Simulation summary

3C-SiC (space group F-43m) doped with 1.8×10²¹ cm⁻³ Bi occupying 3.7% of the C sites, neutral dopants in a periodic supercell, undoped r2SCAN lattice parameters, without SOC by LAK on r2SCAN geometries (remark: the same calculation in HSE06 missed its lab check; the mass is rough, as the band is strongly mixed) => electron conductivity effective mass 0.374 m₀, unscreened Drude plasma energy 2.57 eV
clean W(110), reaction [S]* + HfCp2Me2 → Me* + [S]Hf(C5H5)2Me* (HfCp2Me2 = bis(cyclopentadienyl)dimethylhafnium) at a full inhibitor layer of butanethiol (bound by BuSH → C4H9* + S* + ½ H2; 2.7 per nm²), A = 1.48 nm² per cell by rev-vdW-DF2//r2SCAN+rVV10 (remark: not checked against measurements) => energy of the adsorbed products relative to the separated reactants 0.74 eV
V_O with 2 added F near the a-HfO₂/a-InGa₃Zn₂O₈ interface, d_int = 1.4 Å (in a-InGa₃Zn₂O₈, from interface #1) by HISS (remark: one site in one model; includes a wider rearrangement of the stack; a lower structure may be missing; not checked against measurements) => energy required to remove 2 F as free atoms, with E_F at the VBM of amorphous InGa₃Zn₂O₈ 1.33 eV, total energy gain from adding 2 free F atoms, with the Fermi level in the middle of the gap of amorphous InGa₃Zn₂O₈ 5.14 eV
Mo (space group Im3̄m), randomly located nitrogen interstitial defects (N_i), 6.0 for every 100 atomic sites of the perfect crystal by LDA on PBEsol geometries => Fermi-level DOS per atom 0.68 states/(eV atom)
[TiO(H₂O)₅]²⁺ + H₃PO₄ ⇌ [TiO(H₃PO₄)(H₂O)₄]²⁺ + H₂O in water, ligand, in any protonation state: phosphate by ωB97M-V/SMD//B3LYP-D4 with no outer waters (remark: not checked against measurements, and ωB97M-V/SMD's mean absolute error on binding constants is 8.1 log units) => decadic logarithm of K_eq at 25 °C -0.1, standard Gibbs free energy of reaction at 25 °C 0.6 kJ mol⁻¹
clean W(110) surface versus an a-SiO₂ surface with 4.1 OH groups per nm², initial uptake of (cyclopentadienyl)tris(dimethylamido)hafnium after the inhibitor 1,2,4-triazole (100 Pa; a layer with a one-molecule gap in each cell wherever it stays), partial pressure of the precursor: 10 Pa by transition-state theory on optB88-vdW//r2SCAN+rVV10 (no better than guessing on published processes) (remark: r2SCAN+rVV10 missed its lab check on sticking probabilities; first steps on ideal surfaces, not a film's selectivity; one patch of a glass that a learned potential made; the slab has a lower form; this approach missed its lab check on selectivity; uptake on W(110) may be too high) => base-10 logarithm of the uptake rate on W(110) relative to SiO₂ at 150 °C 0.0, base-10 logarithm of the uptake rate on W(110) relative to SiO₂ at 250 °C 0.0
4H-SiC (space group P63mc), O on C's site next to P on C's site, in its lowest form at each charge by HSE06 (remark: the pair may not be bound; not checked against measurements) => variation in defect formation energy with Fermi level at the top of the valence band, charge state +3, isotropic volume change of -1.5% 247 meV, variation in defect formation energy with Fermi level at the top of the valence band, charge state +3, isotropic volume change of +1.5% -246 meV, ΔE_form (-2% biaxial strain, (001) plane, q = +3, E_F at VBM) 883 meV, ΔE_form (+2% biaxial strain, (001) plane, q = +3, E_F at VBM) -446 meV, formation energy at -1% strain under [100] uniaxial stress relative to the unstrained crystal, charge state +3, energetically most favourable orientation, Fermi level at the valence band maximum 304 meV, formation energy at +1% strain under [100] uniaxial stress relative to the unstrained crystal, charge state +3, energetically most favourable orientation, Fermi level at the valence band maximum -53 meV
2-cation-layer free-standing (0001) slab of hexagonal wurtzite ZnO (P63mc), (2×2) surface cell of 36 Å², F⁻ added to the positive face and H⁺ to the negative face, 2 of each by r2SCAN+rVV10 (remark: not checked against measurements) => surface stress component parallel to the 6.46 Å lattice vector (positive = tensile) 0.82 N/m, surface stress perpendicular to the 6.46 Å cell edge (tensile positive) 0.75 N/m, magnitude of the surface shear stress along the 6.46 Å cell edge 0.07 N/m
gas-phase ion-pair formation e⁻ + MoCp(OH) → MoCp⁺ + OH⁻ + e⁻ by r2SCAN-D4//ωB97X-D3(BJ) (remark: not checked against measurements) => thermochemical reaction threshold ΔE(0 K) 9.54 eV
aqueous cleavage of the Si-Si bond of SiH(NH2)2-SiH3 (a cluster model of silicon-rich nitride) by OH⁻, extra explicit waters: 3, etchant: 1 M, mechanism: associative by r2SCAN-D4/SMD//B3LYP-D4 (remark: this method missed its lab check) => G(product complex) − G(separated reactants) at 25 °C -100.0 kJ mol⁻¹
first TS on the Ge–O cleavage pathway for attack of HF together with H₃O⁺ on the GeO₂ model cluster Ge(OH)₃-OGe(OH)₃ in water, 3 further explicit waters, etchant at 1 mol/L, its parts already together, associative path; at this point: Ge-F forms by B3LYP-D4/C-PCM => distance between the central Ge and the leaving O 1.776 Å, unsigned wavenumber of the imaginary mode 123 1/cm, germanium–fluorine separation along the forming bond 2.511 Å, angle θ between the incipient bond and the bond to the leaving group (LG) 83 deg
gas-phase reaction Sn(NEtMe)2 → Sn(NHMe)(NEtMe) + C2H4 by ωB97M-V//PBE0-D3(BJ) (remark: not checked against measurements) => single-step enthalpy barrier at 298 K 266.6 kJ mol⁻¹, Gibbs activation energy of the one-step reaction at 298 K and 1 bar 266 kJ mol⁻¹, Gibbs activation energy of the one-step reaction at 500 K and 1 bar 265 kJ mol⁻¹, Gibbs activation energy of the one-step reaction at 700 K and 1 bar 265 kJ mol⁻¹
pristine (110) surface of NiAl, MoO2Cl2 adsorbed, A = 0.92 nm² per cell by r2SCAN+rVV10 (remark: a structure isn't fully relaxed) => closest approach of the molecule's Mo to any surface Ni atom 2.22 Å, closest approach of the molecule's O to any surface Al atom 1.85 Å, closest approach of the molecule's Cl to any surface Al atom 2.35 Å, maximum Mo-Cl bond elongation upon adsorption 14 %, net Bader charge on the adsorbed molecule -2.13 e
extra Ru atom in organosilicate glass (SiCOH) with one methyl group to each Si, averaged over the lowest-energy site in each cell by DD-PBE0 on r2SCAN geometries (remark: not checked against measurements; the glass is a bond-switching model) => (-/0) acceptor level above the valence band 6.83 eV
Cl substituting for Mo at the coincidence interface of tetragonal MoSi2(110) with Ti-terminated TiN(111), substituting for Mo 0.4 Å from the interface plane, one solute atom per 0.71 nm², matched at 4:9 surface cells, rotated by 0.1°, TiN strained by 0.9% and 0.6% by r²SCAN (remark: not checked against measurements; an idealized interface, with no sites tried inside the TiN; the solute relaxes over 1 Å off that site) => impurity segregation energy with respect to a substitutional lattice site in bulk MoSi₂ (negative if bound) -1.96 eV
pair of neutral Na and Cl atoms in vacuum, lowest state found, E(AB) − E(A) − E(B) by scalar-relativistic LDA (remark: not checked against measurements) => pair potential V(r) at r = 0.9 Å 66.08 eV, pair potential V(r) at r = 1 Å 44.30 eV, pair potential V(r) at r = 1.1 Å 30.57 eV, pair potential V(r) at r = 1.2 Å 21.12 eV, pair potential V(r) at r = 1.3 Å 14.03 eV, pair potential V(r) at r = 1.4 Å 8.534 eV
aq. H₂O₂ oxidation of InCl₂(H₂O)-NH₂ (In-N bond, InN cluster model), microsolvated by 3 additional H2O, c(etchant) = 1 mol/L, oxidation in multiple steps by LC-ωPBE-D3(BJ)/SMD//B3LYP-D4 (remark: this method missed its lab check; the change with temperature is unreliable; the metal has fewer neighbors than in many solids, so may react far more easily than its film; the metal may hold too few waters; ωB97M-V's barriers on metals are below measured ones) => log10(k_Eyring/s⁻¹) per bond at 80 °C with 1 mol/L etchant -13.0
fluorinated m-ZrO₂(1̄11) with 18.0 F/nm², reaction Zr(OCH3)4* → Zr vacancy + Zr(OCH3)4(g) at a top Zr atom (originally bonded to already come out onto the surface, 6.4 Å from its site, and has 6 F), rebuilt surface structure, A_cell = 1.33 nm² by HSE06-D3(BJ)//r2SCAN+rVV10 (remark: not checked against measurements; includes a rearrangement of the surface; the surface has many rebuilt forms, and lower ones may exist; the surface is metastable, as it has a lower form) => etch product desorption energy 3.75 eV
CH₃CCHCH* -> CH₂CCHCH* + H* on PtSi(011) with Si termination, in the b < a < c setting by rev-vdW-DF2 => C-H separation at the saddle point for the dissociating bond 1.59 Å, modulus of the imaginary harmonic frequency of the transition structure on a rigid slab 784 1/cm, net Bader charge of the adsorbate at the transition state -1.30 e, zero-point energy correction to the forward activation energy -0.17 eV
amorphous phase of InGaZnO₄ (3 K/ps quench), Ga atom (bonded to 4 O; 3.61 Å from the defect) at an O vacancy (charge 0; the missing O was bonded to 3 In; nearest metals In at 1.9 Å, In at 2.0 Å, In at 2.1 Å, Zn at 2.9 Å and Ga at 3.4 Å) by HSE06 on r2SCAN geometries (remark: such values missed their lab check; a learned potential made the glass) => ⁷¹Ga C_Q 12.7 MHz
(101)-oriented α-cristobalite SiO₂ with 4.9 single surface silanol groups per square nanometer, etch step (*O)3SiF + SF4(g) → (*O)2SiF2 + *OSF3 (SF4 breaking the Si-O back bond), simulation cell of 1.63 nm² by r2SCAN+rVV10 => zero-point vibrational energy (ZPVE) correction to the barrier height from the adsorbed state -0.01 eV, zero-point energy difference, transition state minus isolated reactants 0.01 eV, ZPE correction to E_ads (before reaction) 0.02 eV, zero-point energy difference, product minus isolated reactants 0.03 eV
formation of [Cr(HO₂)₃(H₂O)₃] from [Cr(HO₂)₂(H₂O)₄]⁺ and HO₂⁻ in aqueous solution with loss of H₂O, ligand, in any protonation state: peroxide by PBE0-D3(BJ)/SMD//B3LYP-D4 with no outer waters (remark: the same calculation in ωB97M-V/SMD missed its lab check; the method's mean absolute error on like measurements is 8.8 log units) => log10 of the association constant at 25 °C 15.1
AlSb (space group F-43m), Si on Al's site, charge +1, no free-carrier scattering, 1e20 defects/cm³, 300 K, relaxation-time approximation by HSE06 (partly with r2SCAN force constants) + T-matrix and Boltzmann transport (remark: the same calculation in r2SCAN missed its lab check on dopants that give free carriers; the defect's scattering is probably a little low) => frequency below which phonons contribute 50% of κ_L 1.6 THz, phonon MFP Λ at κ_cum/κ_L = 50% 330 nm
gas-phase ion-pair formation e⁻ + PH2(OtBu) → PH(OtBu)⁺ + H⁻ + e⁻ by r2SCAN-D4//ωB97X-D3(BJ) (remark: not checked against measurements) => thermochemical reaction threshold ΔE(0 K) 9.90 eV
pristine NiSi(010) in the Pnma setting with b as the smallest lattice parameter, Cl atom (in Cl3MoO; bonded to Mo) of reacted MoOCl4 (split into Cl3MoO (on Ni and Si) and Cl (on Si)), at a coverage of 0.89/nm² by PBEsol ΔSCF on r2SCAN+rVV10 geometries (remark: not checked against measurements; the thin slab distorts; the surface is metastable, as it has a lower form; other products may be lower) => Cl 2p3/2 BE shift (after adding the work function of the surface without adsorbates, reference: Cl attached to Mo in MoOCl₄ vapor) -2.99 eV
gaseous B(SMe)3, name: tris(methanethiolato)borane by ωB97M-V//ωB97X-D3(BJ) (remark: the ion is at best metastable) => B 2p AO contribution to the excess-electron MO (optimized anion) 51 %, S 3p AO contribution to the excess-electron MO (optimized anion) 22 %, B 2s AO contribution to the excess-electron MO (optimized anion) 5 %, C 2p AO contribution to the excess-electron MO (optimized anion) 5 %, fraction of the relaxed anion's excess-electron orbital outside the occupied free-atom shells 12 %, RMS radius of the excess-electron orbital in the relaxed anion 2.2 Å
amorphous In-Zn oxide (In:Zn = 2:1), O atom (bonded to 3 In and 1 Zn; 2.73 Å from the defect) at an O vacancy holding one H (charge -1; as H on metal; the missing O was bonded to 3 In and 1 Zn; nearest metals Zn at 1.8 Å, In at 1.8 Å, In at 2.2 Å, Zn at 2.9 Å and In at 3.2 Å) by LAK on r2SCAN geometries (remark: such values missed their lab check; a learned potential made the glass; it may ionize in a larger cell; metals trap two of the electrons, and in HSE06 such forms are almost never as stable as charge +1) => ¹⁷O quadrupole coupling C_Q (eQV_zz/h) -2.15 MHz
amorphous In-Ga-Zn-O (In:Ga:Zn = 3:2:1), O atom (neighbours Ga at 1.93 Å (which has 4 O), In at 2.25 Å (6 O), Zn at 2.25 Å (5 O), In at 2.32 Å (5 O), In at 2.55 Å (6 O); 2.96 Å from the defect) at an O vacancy (charge +1; the missing O was bonded to 1 In, 1 Ga and 1 Zn; nearest metals In at 2.2 Å, Ga at 2.5 Å, Zn at 2.6 Å, Zn at 2.7 Å and In at 3.4 Å) by HSE06 on r2SCAN geometries (remark: a learned potential made the glass; it may ionize in a larger cell; this form is never the stable one in HSE06) => s-projected atomic spin population (PAW sphere) 0.015 electrons, spin-up minus spin-down p occupancy of the atom's PAW sphere 0.019 electrons
interstitial O in amorphous In-Ga-Zn oxide (In:Ga:Zn = 2:1:1), at a site where it rests at charge 0 as a peroxide ion, with O bonded to In at 2.19 Å, In at 2.19 Å, and O bonded to Zn at 1.94 Å, Zn at 2.04 Å by HSE06 (remark: a learned potential made the glass; not checked against measurements, and a related check on crystals missed; a single hole may be bound too weakly; one site in one model) => defect correlation energy U_eff -1.07 eV
AlN(10-10), with one NH2 on each top Al and one H on each top N, band of the symmetric N-H stretch of weakly hydrogen-bonded NH2 bonded to Al (6 modes per cell) at the reacting site before the step N-H* + MoO2Cl2 → N-MoO2Cl* + HCl, 0.9 nm² cell by r2SCAN+rVV10 => harmonic frequency ω of the band's lowest-frequency mode 3444 1/cm, ω_harm (highest mode of the band) 3458 1/cm
Si at the Σ17 (410)[001] symmetric tilt grain boundary in fcc Cu, substituted for Cu, areal solute concentration 3.79 atoms/nm² by LAK + Landauer transport (remark: the same calculation in r2SCAN missed its lab check on pure metals' clean boundaries; may not be converged) => solute-induced increase in specific grain boundary resistance 0.19 fΩ m², AR 0.323 fΩ m², mean probability of electron backscattering at the interface 26.8 %, Landauer conductance per unit cross-sectional area 0.8292 ×10¹⁵ S/m²
a-In-Zn-O (In:Zn = 1:3) containing an H_i defect, realization no. 6 of the 153-atom cell by DD-PBE0 + transition-state theory with r2SCAN prefactors (remark: a learned potential made the glass; the activation energy is too high, to judge by measurements) => defect diffusivity at 100 °C in charge state +1, as log10(D in cm²/s) -21.9, defect diffusivity at 200 °C in charge state +1, as log10(D in cm²/s) -17.5, defect diffusivity at 300 °C in charge state +1, as log10(D in cm²/s) -14.7, defect diffusivity at 400 °C in charge state +1, as log10(D in cm²/s) -12.8